alpha-Al2O3, oxygen interstitial paired with an oxygen interstitial (O_{i}–O_{i}), most stable geometry for each charge state by HSE (remark: not checked against measurements) -> formation energy relative to the unstrained crystal at -1.5% hydrostatic volume strain, defect charge 0 611 meV, formation energy relative to the unstrained crystal at +1.5% hydrostatic volume strain, defect charge 0 -600 meV, formation energy at -2% (001) biaxial strain relative to the unstrained crystal, q = 0 539 meV, formation energy at +2% (001) biaxial strain relative to the unstrained crystal, q = 0 -707 meV, formation enthalpy change of the defect in charge state 0 with uniaxial loading along [100] to -1% strain, preferred orientation 106 meV, formation enthalpy change of the defect in charge state 0 with uniaxial loading along [100] to +1% strain, preferred orientation -132 meV
ferroelectric orthorhombic HfO2, nitrogen on the oxygen site paired with fluorine on the oxygen site (NO–FO), most stable geometry for each charge state by HSE (remark: not checked against measurements) -> ΔE^f (q = -2, E_F = E_v, hydrostatic, ΔV/V_0 = -1.5%) 165 meV, ΔE^f (q = -2, E_F = E_v, hydrostatic, ΔV/V_0 = +1.5%) -163 meV, strain-induced shift in formation energy under -2% in-plane biaxial strain on (001), q = -2, E_F = E_VBM -5 meV, strain-induced shift in formation energy under +2% in-plane biaxial strain on (001), q = -2, E_F = E_VBM -136 meV, ΔE^f (q = -2, E_F = E_v, σ ∥ [100], ε = -1%) -15 meV, ΔE^f (q = -2, E_F = E_v, σ ∥ [100], ε = +1%) 4 meV
monoclinic InGaZnO4 [P2/m], gallium vacancy paired with tin on the indium site (VGa–SnIn), ordered cation arrangement, most stable geometry at each charge q by HSE (remark: the supercell may bias an open shell's anisotropy; not checked against measurements) -> ΔE^f (q = -1, E_F = E_v, hydrostatic, ΔV/V_0 = -1.5%) 37 meV, ΔE^f (q = -1, E_F = E_v, hydrostatic, ΔV/V_0 = +1.5%) -73 meV, strain-induced shift in formation energy under -2% in-plane biaxial strain on (001), q = -1, E_F = E_VBM 127 meV, strain-induced shift in formation energy under +2% in-plane biaxial strain on (001), q = -1, E_F = E_VBM -204 meV, ΔE^f (q = -1, E_F = E_v, σ ∥ [100], ε = -1%) 7 meV, ΔE^f (q = -1, E_F = E_v, σ ∥ [100], ε = +1%) -13 meV
wurtzite GaN [P63mc], interstitial Co, in its lowest form at each charge by HSE (remark: not checked against measurements) -> ΔE^f (q = +1, E_F = E_v, hydrostatic, ΔV/V_0 = -1.5%) 183 meV, ΔE^f (q = +1, E_F = E_v, hydrostatic, ΔV/V_0 = +1.5%) -176 meV, strain-induced shift in formation energy under -2% in-plane biaxial strain on (001), q = +1, E_F = E_VBM 541 meV, strain-induced shift in formation energy under +2% in-plane biaxial strain on (001), q = +1, E_F = E_VBM -359 meV, ΔE^f (q = +1, E_F = E_v, σ ∥ [100], ε = -1%) 124 meV, ΔE^f (q = +1, E_F = E_v, σ ∥ [100], ε = +1%) -52 meV
diamond cubic Si [Fd-3m], scandium at an interstitial site (Sc_{i}), most stable geometry for each charge state by HSE -> ΔE^f (q = +2, E_F = E_v, hydrostatic, ΔV/V_0 = -1.5%) 150 meV, ΔE^f (q = +2, E_F = E_v, hydrostatic, ΔV/V_0 = +1.5%) -144 meV, ΔE_f at -2% biaxial strain in the (001) plane, lowest-energy defect orientation, q = +2, E_F = E_VBM 410 meV, ΔE_f at +2% biaxial strain in the (001) plane, lowest-energy defect orientation, q = +2, E_F = E_VBM 51 meV, change in defect formation energy at -1% strain under uniaxial stress along [110] for charge state +2, most favorable orientation, Fermi level at the VBM 200 meV, change in defect formation energy at +1% strain under uniaxial stress along [110] for charge state +2, most favorable orientation, Fermi level at the VBM 16 meV
bixbyite In2O3, selenium on the oxygen site (SeO), most stable geometry for each charge state by HSE (remark: not checked against measurements) -> ΔE^f (q = +2, E_F = E_v, hydrostatic, ΔV/V_0 = -1.5%) 295 meV, ΔE^f (q = +2, E_F = E_v, hydrostatic, ΔV/V_0 = +1.5%) -290 meV, ΔE_f at -2% biaxial strain in the (001) plane, lowest-energy defect orientation, q = +2, E_F = E_VBM 166 meV, ΔE_f at +2% biaxial strain in the (001) plane, lowest-energy defect orientation, q = +2, E_F = E_VBM -511 meV, change in defect formation energy at -1% strain under uniaxial stress along [110] for charge state +2, most favorable orientation, Fermi level at the VBM -2 meV, change in defect formation energy at +1% strain under uniaxial stress along [110] for charge state +2, most favorable orientation, Fermi level at the VBM -116 meV
4H-SiC, cobalt at an interstitial site (Co_{i}), most stable geometry for each charge state by HSE (remark: not checked against measurements) -> ΔE^f (q = +1, E_F = E_v, hydrostatic, ΔV/V_0 = -1.5%) 175 meV, ΔE^f (q = +1, E_F = E_v, hydrostatic, ΔV/V_0 = +1.5%) -168 meV, strain-induced shift in formation energy under -2% in-plane biaxial strain on (001), q = +1, E_F = E_VBM 601 meV, strain-induced shift in formation energy under +2% in-plane biaxial strain on (001), q = +1, E_F = E_VBM -375 meV, ΔE^f (q = +1, E_F = E_v, σ ∥ [100], ε = -1%) 166 meV, ΔE^f (q = +1, E_F = E_v, σ ∥ [100], ε = +1%) -61 meV
HfSiO4 [I41/amd], P on Si's site next to a vacancy of O, in its lowest form at each charge by HSE (remark: not checked against measurements) -> ΔE^f (q = -3, E_F = E_v, hydrostatic, ΔV/V_0 = -1.5%) 175 meV, ΔE^f (q = -3, E_F = E_v, hydrostatic, ΔV/V_0 = +1.5%) -215 meV, strain-induced shift in formation energy under -2% in-plane biaxial strain on (001), q = -3, E_F = E_VBM 256 meV, strain-induced shift in formation energy under +2% in-plane biaxial strain on (001), q = -3, E_F = E_VBM -512 meV, change in defect formation energy at -1% strain under uniaxial stress along [100] for charge state -3, most favorable orientation, Fermi level at the VBM 53 meV, change in defect formation energy at +1% strain under uniaxial stress along [100] for charge state -3, most favorable orientation, Fermi level at the VBM -142 meV
beta-Si3N4, silicon on the nitrogen site paired with boron on the silicon site (SiN–BSi), most stable geometry for each charge state by HSE (remark: not checked against measurements) -> ΔE^f (q = +2, E_F = E_v, hydrostatic, ΔV/V_0 = -1.5%) 110 meV, ΔE^f (q = +2, E_F = E_v, hydrostatic, ΔV/V_0 = +1.5%) -118 meV, strain-induced shift in formation energy under -2% in-plane biaxial strain on (001), q = +2, E_F = E_VBM 622 meV, strain-induced shift in formation energy under +2% in-plane biaxial strain on (001), q = +2, E_F = E_VBM -760 meV, change in defect formation energy at -1% strain under uniaxial stress along [100] for charge state +2, most favorable orientation, Fermi level at the VBM -38 meV, change in defect formation energy at +1% strain under uniaxial stress along [100] for charge state +2, most favorable orientation, Fermi level at the VBM -174 meV
wurtzite AlN [P6_3mc], nitrogen vacancy paired with silicon on the aluminum site (VN–SiAl), most stable geometry for each charge state by HSE (remark: not checked against measurements) -> formation energy relative to the unstrained crystal at -1.5% hydrostatic volume strain, defect charge 0 -50 meV, formation energy relative to the unstrained crystal at +1.5% hydrostatic volume strain, defect charge 0 38 meV, formation energy at -2% (001) biaxial strain relative to the unstrained crystal, q = 0 -599 meV, formation energy at +2% (001) biaxial strain relative to the unstrained crystal, q = 0 484 meV, formation enthalpy change of the defect in charge state 0 with uniaxial loading along [100] to -1% strain, preferred orientation -100 meV, formation enthalpy change of the defect in charge state 0 with uniaxial loading along [100] to +1% strain, preferred orientation 92 meV
β-Ga2O3, molybdenum on the gallium site (MoGa), most stable geometry for each charge state by HSE (remark: the supercell may bias an open shell's anisotropy; not checked against measurements) -> ΔE^f (q = +2, E_F = E_v, hydrostatic, ΔV/V_0 = -1.5%) 74 meV, ΔE^f (q = +2, E_F = E_v, hydrostatic, ΔV/V_0 = +1.5%) -74 meV, strain-induced shift in formation energy under -2% in-plane biaxial strain on (001), q = +2, E_F = E_VBM 106 meV, strain-induced shift in formation energy under +2% in-plane biaxial strain on (001), q = +2, E_F = E_VBM 65 meV, ΔE^f (q = +2, E_F = E_v, σ ∥ [100], ε = -1%) -22 meV, ΔE^f (q = +2, E_F = E_v, σ ∥ [100], ε = +1%) 25 meV
alpha-quartz SiO2 [P3221], As on O's site, in its lowest form at each charge by HSE (remark: the supercell may bias an open shell's anisotropy; not checked against measurements) -> formation energy relative to the unstrained crystal at -1.5% hydrostatic volume strain, defect charge 0 95 meV, formation energy relative to the unstrained crystal at +1.5% hydrostatic volume strain, defect charge 0 -87 meV, formation energy at -2% (001) biaxial strain relative to the unstrained crystal, q = 0 256 meV, formation energy at +2% (001) biaxial strain relative to the unstrained crystal, q = 0 -209 meV, formation enthalpy change of the defect in charge state 0 with uniaxial loading along [100] to -1% strain, preferred orientation 36 meV, formation enthalpy change of the defect in charge state 0 with uniaxial loading along [100] to +1% strain, preferred orientation -98 meV